r²SCAN gives Ta₃B₂S (P6₃/mmc) a mean interband ε2 from 800 to 2500 nm of 36. r²SCAN predicts that La₂HfRh₃As₄ (P4̄m2) has a mean interband ε2 from 800 to 2500 nm of 23. r²SCAN predicts that AgAuZn (P6₃/mmc) has a mean interband ε2 from 800 to 2500 nm of 26. r²SCAN predicts that La₅RhIn₂ (Pbam) has a mean interband ε2 from 800 to 2500 nm of 39.